At the transition-state theory on r2SCAN+rVV10 level, the reaction Hf(NO3)4 → HfN4O12* (with its ring open) at a full inhibitor layer of acetylacetone (enol) (bound by Hacac → C5H7O2* + ½ H2; 2.5 per nm²) on Ru (0001), bare (A = 1.57 nm², P = 10 Pa) (remark: not checked against measurements; from a constrained structure, not a true saddle; the inhibitors move aside, over an unknown barrier; the rate leaves out the wait in a deeper state, so may be far too fast; the top may be a constrained point on the way into the layer; with estimated vibrations) shows a log k_b (base 10, backward reaction, s⁻¹) at 250 °C of -20.3 and a log10 of the probability of reaction per gas-surface collision at 250 °C of -3.6.

According to transition-state theory on r2SCAN+rVV10, the reaction MoO2Cl2 → MoO2Cl* + Cl* at a full inhibitor layer of trimethoxy(propyl)silane (bound by Si(nPr)(OMe)3 + H* → SiC5H13O2* + CH4O; 2.5 per nm²) on a-HfO₂ (6.7 OH/nm²) (A = 1.19 nm², P = 10 Pa) (remark: not checked against measurements; from a constrained structure, not a true saddle; in the adsorbed product the ligand only bridges to the surface; one patch of a glass that a learned potential made; the top may be a constrained point on the way into the layer; with estimated vibrations) has a log k_b (base 10, backward reaction, s⁻¹) at 400 °C of 4.9.

According to transition-state theory on rev-vdW-DF2//r2SCAN+rVV10, the reaction Hf(OtBu)4 → Hf(OtBu)3* + OtBu* (Hf(OtBu)4 = tetrakis(tert-butoxo)hafnium) at a full inhibitor layer of butanethiol (bound by BuSH → C4H9S* + ½ H2; 6.1 per nm²) on Cu (111), bare (A = 1.48 nm², P = 10 Pa) (remark: not checked against measurements; a higher saddle may lie on the way; a product has no bond to the surface, and might desorb; a surface atom is drawn up, over an unknown barrier; an inhibitor lifts off the surface, over an unknown barrier; an unconfirmed saddle; includes a rearrangement of the surface; the inhibitors move aside, over an unknown barrier; with estimated vibrations) has a log k_b (base 10, backward reaction, s⁻¹) at 250 °C of 10.4.

At the transition-state theory on rev-vdW-DF2//r2SCAN+rVV10 level, the reaction RuCp2 → C10H9Ru* + H* (by C-H scission; RuCp2 = bis(cyclopentadienyl)ruthenium) on Mo (110), bare (A = 1.12 nm², P = 10 Pa) (remark: this method missed its lab check on sticking probabilities; crowded by its periodic images) shows a log k_b (base 10, backward reaction, s⁻¹) at 250 °C of 4.5 and a log10 of the probability of reaction per gas-surface collision at 250 °C of 0.0.

According to transition-state theory on ωB97M-V//r2SCAN+rVV10, the reaction O-H* + HfCpCl3 → O-Hf(C5H5)Cl2* + HCl (HfCpCl3 = trichloro(cyclopentadienyl)hafnium) on a-Al₂O₃ (7.2 OH/nm²) (A = 1.11 nm², P = 10 Pa) (remark: r2SCAN+rVV10 missed its lab check on sticking probabilities; a higher saddle may lie on the way; a lower path may exist; one patch of a glass that a learned potential made; other bonds change too; the slab has a lower form; with estimated vibrations) has a log k_b (base 10, backward reaction, s⁻¹) at 250 °C of 9.7 and a log10 of the probability of reaction per gas-surface collision at 250 °C of 0.0.

According to transition-state theory on rev-vdW-DF2//r2SCAN+rVV10, the reaction HfCl4 → HfCl3* + Cl* at a full inhibitor layer of trimethoxy(propyl)silane (bound by Si(nPr)(OMe)3 → SiC5H13O2* + CH3O*; 1.7 per nm²) on bare TiN(100) slab (A = 1.78 nm², P = 10 Pa) (remark: not checked against measurements; from a constrained structure, not a true saddle; with estimated vibrations) has a log k_b (base 10, backward reaction, s⁻¹) at 250 °C of 3.6 and a log10 of the probability of reaction per gas-surface collision at 250 °C of 0.0.

At the transition-state theory on optB88-vdW//r2SCAN+rVV10 level, the reaction MoF6 → MoF5* + F* at a full inhibitor layer of pyridine (bound by pyridine → C5H4N* + ½ H2; 4.7 per nm²) on W (110), bare (A = 1.48 nm², P = 10 Pa) (remark: not checked against measurements; each molecule is taken to wait as the bound ion; from a constrained structure, not a true saddle; other bonds change too; the inhibitors move aside, over an unknown barrier; the top may be a constrained point on the way into the layer; with estimated vibrations) shows a log k_b (base 10, backward reaction, s⁻¹) at 400 °C of 10.3.

At the transition-state theory on r2SCAN+rVV10 level, the reaction [C4H10N]H* + RuO4 → [C4H10N]ORuO2(OH)* at a full inhibitor layer of butylamine (bound by BuNH2 → C4H11N*; 1.7 per nm²), less one molecule per cell, on amorphous Si₃N₄ film surface with NH₂ and NH site densities of 4.3 and 4.3 nm⁻², respectively (A = 1.16 nm², P = 10 Pa) (remark: not checked against measurements; a higher saddle may lie on the way; a lower path may exist; an unconfirmed saddle; its edge-sharing tetrahedra may be unusually reactive; one patch of a glass that a learned potential made; the slab has a lower form; with estimated vibrations) shows a log k_b (base 10, backward reaction, s⁻¹) at 250 °C of -7.8 and a log10 of the probability of reaction per gas-surface collision at 250 °C of -4.4.

At the transition-state theory on rev-vdW-DF2//r2SCAN+rVV10 level, the reaction Mo(NMe2)3* + H2 → MoH(NMe2)2* + HNMe2 on O-Mo(NMe2)3* on amorphous SiO₂ (4.1 OH nm⁻²) formed from Mo(NMe2)4 and O-H* by HNMe2 elimination (A = 1.45 nm², P = 10 Pa) (remark: not checked against measurements; a structure isn't fully relaxed; one patch of a glass that a learned potential made; the slab has a lower form) shows a log k_b (base 10, backward reaction, s⁻¹) at 250 °C of 8.6, an Arrhenius activation energy of the gaseous product's desorption step, 250 °C of 0.51 eV, a log10(k_des/s⁻¹) of the gaseous product at 250 °C of 13.0 and a log10 of the probability of reaction per gas-surface collision at 250 °C of -11.9.